When Cr on Zr's site in PbZrO3 (Pbam) is calculated with r2SCAN meta-GGA, the minimum Cr–O interatomic distance in charge state -4 is 1.96 Å and the off-center displacement of Cr (charge state -4) is 0.84 Å.